α-cristobalite SiO₂(101) with 4.9 Cl per nm² and adsorbed SiH₄, molecularly adsorbed at 0.61 per nm² / r2SCAN+rVV10 / adsorption-induced deformation energy of the surface 0.00 eV / adsorbate preparation energy 0.00 eV / E_int between the deformed adsorbate and surface -0.22 eV / nonlocal correlation contribution to the adsorption energy (dispersion) -0.14 eV / adsorption-induced change in zero-point energy 0.04 eV / maximum harmonic frequency of the adsorbate 2247 cm-1
EtSH adsorbed on TiN(111), with a full layer of O in the places of the next N, molecularly adsorbed at 1.08 per nm² / r2SCAN+rVV10 (remark: an idealized termination) / adsorption-induced deformation energy of the surface 0.56 eV / adsorbate preparation energy 0.03 eV / E_int between the deformed adsorbate and surface -1.05 eV / nonlocal correlation contribution to the adsorption energy (dispersion) -0.30 eV
CF₃/Si(100)-(2×1)-Cl (one Cl bonded to each dimer atom), molecularly adsorbed at 0.85 per nm² / r2SCAN+rVV10 (remark: a bond of the surface opens) / adsorption-induced deformation energy of the surface 2.51 eV / adsorbate preparation energy 0.17 eV / E_int between the deformed adsorbate and surface -3.05 eV / nonlocal correlation contribution to the adsorption energy (dispersion) -0.30 eV / adsorption-induced change in zero-point energy 0.04 eV / maximum harmonic frequency of the adsorbate 1129 cm-1
AlMeCl2 adsorbed on bare Cu(111), molecularly adsorbed at 1.14 per nm² / r2SCAN+rVV10 / adsorption-induced deformation energy of the surface 0.06 eV / adsorbate preparation energy 1.00 eV / E_int between the deformed adsorbate and surface -2.58 eV / nonlocal correlation contribution to the adsorption energy (dispersion) -0.48 eV
Pt(MeCp)Me3 adsorbed on bare Ge(100), with buckled dimers (p(2×2)), molecularly adsorbed at 0.78 per nm² / r2SCAN+rVV10 (remark: partly dissociated, with a bond stretched by over 18%; at best metastable, as a reacted form is lower in r2SCAN+rVV10) / adsorption-induced deformation energy of the surface 1.13 eV / adsorbate preparation energy 3.20 eV / E_int between the deformed adsorbate and surface -6.01 eV / nonlocal correlation contribution to the adsorption energy (dispersion) -0.68 eV
O₂/a-Al₂O₃ with 7.2 surface OH groups per nm², molecularly adsorbed at 0.90 per nm² / r2SCAN+rVV10 (remark: one small patch, and a learned potential made the glass; the surface is metastable, as it has a lower form) / adsorption-induced deformation energy of the surface 0.01 eV / adsorbate preparation energy 0.00 eV / E_int between the deformed adsorbate and surface -0.23 eV / nonlocal correlation contribution to the adsorption energy (dispersion) -0.15 eV / adsorption-induced change in zero-point energy 0.02 eV / maximum harmonic frequency of the adsorbate 1614 cm-1
NH₃ at bare θ-TaN(0001) with Ta termination, molecularly adsorbed at 1.12 per nm² / r2SCAN+rVV10 (remark: the surface is metastable, as it has a lower form) / adsorption-induced deformation energy of the surface 0.12 eV / adsorbate preparation energy 0.01 eV / E_int between the deformed adsorbate and surface -1.49 eV / nonlocal correlation contribution to the adsorption energy (dispersion) -0.17 eV / adsorption-induced change in zero-point energy 0.10 eV / maximum harmonic frequency of the adsorbate 3520 cm-1
acetic acid adsorbed on fluorinated anatase TiO2(101), with 5.2 terminal F and 5.2 bridging F per nm², molecularly adsorbed at 0.86 per nm² / r2SCAN+rVV10 / adsorption-induced deformation energy of the surface 1.00 eV / adsorbate preparation energy 0.12 eV / E_int between the deformed adsorbate and surface -1.84 eV / nonlocal correlation contribution to the adsorption energy (dispersion) -0.29 eV
BuOH adsorbed on diamond(100)-(2×1), with one H on each dimer atom, molecularly adsorbed at 0.99 per nm² / r2SCAN+rVV10 / adsorption-induced deformation energy of the surface 0.00 eV / adsorbate preparation energy 0.01 eV / E_int between the deformed adsorbate and surface -0.41 eV / nonlocal correlation contribution to the adsorption energy (dispersion) -0.31 eV
NH₃ on an otherwise clean Ru(0001) surface, molecularly adsorbed at 0.99 per nm² / r2SCAN+rVV10 / adsorption-induced deformation energy of the surface 0.05 eV / adsorbate preparation energy 0.01 eV / E_int between the deformed adsorbate and surface -1.36 eV / nonlocal correlation contribution to the adsorption energy (dispersion) -0.20 eV / adsorption-induced change in zero-point energy 0.11 eV / maximum harmonic frequency of the adsorbate 3535 cm-1
SiH2Cl2 adsorbed on GaN(0001), with NH2 on three in four of the top Ga atoms and NH3 on the rest, coverage 0.95 per nm², intact / r2SCAN+rVV10 (remark: the slab has an unscreened polarization field) / adsorption-induced deformation energy of the surface 0.01 eV / adsorbate preparation energy 0.00 eV / E_int between the deformed adsorbate and surface -0.39 eV / nonlocal correlation contribution to the adsorption energy (dispersion) -0.23 eV / adsorption-induced change in zero-point energy 0.01 eV / maximum harmonic frequency of the adsorbate 2285 cm-1
Sn(NMe2)4 adsorbed on bare monoclinic ZrO2(-111), molecularly adsorbed at 0.75 per nm² / r2SCAN+rVV10 / adsorption-induced deformation energy of the surface 1.09 eV / adsorbate preparation energy 1.72 eV / E_int between the deformed adsorbate and surface -6.10 eV / nonlocal correlation contribution to the adsorption energy (dispersion) -1.12 eV
SiMe3(NHSiMe3) adsorbed on 4H-SiC(0001), with one H on each top Si atom, molecularly adsorbed at 0.64 per nm² / r2SCAN+rVV10 / adsorption-induced deformation energy of the surface 0.00 eV / adsorbate preparation energy 0.01 eV / E_int between the deformed adsorbate and surface -0.41 eV / nonlocal correlation contribution to the adsorption energy (dispersion) -0.37 eV
sulfur adatom on amorphous HfO₂ with a surface OH density of 6.7 per nm², adsorbate loading of 0.84 per nm² / r2SCAN+rVV10 (remark: one small patch, and a learned potential made the glass; a bond of the surface opens) / adsorption-induced deformation energy of the surface 1.41 eV / E_int between the deformed adsorbate and surface -3.62 eV / nonlocal correlation contribution to the adsorption energy (dispersion) -0.19 eV / adsorption-induced change in zero-point energy 0.05 eV / maximum harmonic frequency of the adsorbate 704 cm-1
TiCl₄ on an unpassivated Si₀.₅Ge₀.₅(100) film surface, buckled dimers, primitive (2×2) reconstruction, molecularly adsorbed at 0.82 per nm² / r2SCAN+rVV10 (remark: partly dissociated, with a bond stretched by over 18%; one random arrangement of the alloy; at best metastable, as a reacted form is lower in r2SCAN+rVV10) / adsorption-induced deformation energy of the surface 0.94 eV / adsorbate preparation energy 3.31 eV / E_int between the deformed adsorbate and surface -5.84 eV / nonlocal correlation contribution to the adsorption energy (dispersion) -0.43 eV / adsorption-induced change in zero-point energy 0.01 eV / maximum harmonic frequency of the adsorbate 454 cm-1
atomic F adsorbed on fluorinated rutile GeO2(110), with 5.6 terminal F and 5.6 bridging F per nm², adsorbate loading of 0.93 per nm² / r2SCAN+rVV10 / adsorption-induced deformation energy of the surface 0.01 eV / E_int between the deformed adsorbate and surface -0.21 eV / nonlocal correlation contribution to the adsorption energy (dispersion) -0.06 eV / adsorption-induced change in zero-point energy 0.02 eV / maximum harmonic frequency of the adsorbate 136 cm-1